Q: What does ωB97X-D3(BJ) give for gaseous Ti(SiH3)(NMe2)3⁺ (doublet, rearranged, cation of: tris(dimethylamido)(silyl)titanium)?
A: The Hirshfeld charge on Ti is 0.50 e and the Hirshfeld spin population on the Ti atom is 0.94.

Task: estimate the ωB97X-D3(BJ) result for gaseous Ti(MeCp)H3⁻ (doublet, anion of: trihydrido(methylcyclopentadienyl)titanium).
Answer: Hirshfeld charge on Ti 0.07 e, net charge on the methylcyclopentadienyl ligand from Hirshfeld population analysis -0.35 e, Hirshfeld charge of the least positive terminal H on the central Ti -0.26 e, most positive charge from Hirshfeld population analysis for a terminal hydrogen attached to the titanium centre -0.23 e, Hirshfeld spin population on the Ti atom 0.90 and Hirshfeld ρ_spin(MeCp) 0.08

Q: What does ωB97X-D3(BJ) give for gaseous Ti(OMe)4(NHMe2)⁻ (doublet, anion of: (dimethylamine)tetramethoxotitanium)?
A: The Hirshfeld charge on Ti is 0.42 e, the minimum q_Hirshfeld among the OMe ligands is -0.40 e, the maximum Hirshfeld charge among the OMe ligands is -0.37 e, the Hirshfeld charge on the dimethylamine ligand is 0.09 e, the Hirshfeld spin population on the Ti atom is 0.89 and the minimum Hirshfeld spin population on a single methoxide ligand is 0.01.